{"compound": "otherwise H-terminated Si(001)-(2×1) with nonrebonded SB steps", "system": "reaction Si3H8(g) → SiH(SiH3)2* + H* (dissociative adsorption) at two neighbouring atoms of a step's edge (bare Si and bare Si), periodic surface cell, 4.73 nm²", "method": "transition-state theory on r2SCAN+rVV10", "remark": "this method missed its lab check on barriers; a spin crossing wasn't calculated; its electronic state is in doubt", "log10 of the rate of crossing the barrier in s⁻¹ (from the gas at 1 Torr, per free site, 400 °C)": 1.7, "log10 of the rate of crossing the barrier in s⁻¹ (from the gas at 1 Torr, per free site, 600 °C)": 1.8, "log10 of the rate of crossing the barrier in s⁻¹ (from the gas at 1 Torr, per free site, 800 °C)": 1.9, "log10 of the rate of crossing the barrier in s⁻¹ (from the gas at 1 Torr, per free site, 1000 °C)": 2.1, "log10 of the rate constant of crossing the barrier in s⁻¹ (from the adsorbed state, 400 °C)": 10.2, "log10 of the rate constant of crossing the barrier in s⁻¹ (from the adsorbed state, 600 °C)": 10.9}
{"compound": "SiO2(101) surface (α-cristobalite) bearing 4.9 OH/nm² as single silanols", "system": "reaction O-Ni(acac)* + H2S → O-Ni(SH)* + Hacac (co-reactant's ligand exchange; following O-H* + Ni(acac)2 → O-Ni(acac)* + Hacac; the grafted Ni is bonded to one O and one OH of the surface), periodic surface cell, 1.63 nm²", "method": "transition-state theory on rev-vdW-DF2//r2SCAN+rVV10", "remark": "r2SCAN+rVV10 missed its lab check on barriers; the products lie above the transition state", "log10 of the rate of crossing the barrier in s⁻¹ (from the gas at 1 Torr, per free site, 200 °C)": 4.4, "log10 of the rate of crossing the barrier in s⁻¹ (from the gas at 1 Torr, per free site, 300 °C)": 4.0, "log10 of the rate of crossing the barrier in s⁻¹ (from the gas at 1 Torr, per free site, 400 °C)": 3.7, "log10 of the rate constant of crossing the barrier in s⁻¹ (from the adsorbed state, 100 °C)": 10.5, "log10 of the rate constant of crossing the barrier in s⁻¹ (from the adsorbed state, 200 °C)": 10.9, "log10 of the rate constant of crossing the barrier in s⁻¹ (from the adsorbed state, 300 °C)": 11.1}
{"compound": "H-terminated Ge(111) with one H per top-layer Ge atom", "system": "etch step (*Ge)GeH2F + H(g) → *Ge• + GeH3F(g) (H• breaking the last Ge-Ge back bond), 1.25 nm^2 surface supercell", "method": "transition-state theory on r2SCAN+rVV10", "remark": "this method missed its lab check on barriers; semilocal DFT tends to lower or remove radicals' barriers", "log10 of the rate of crossing the barrier in s⁻¹ (from the gas at 1 Torr, per free site, 25 °C)": 4.8, "log10 of the rate of crossing the barrier in s⁻¹ (from the gas at 1 Torr, per free site, 250 °C)": 5.0, "log10 of the rate of crossing the barrier in s⁻¹ (from the gas at 1 Torr, per free site, 600 °C)": 5.1}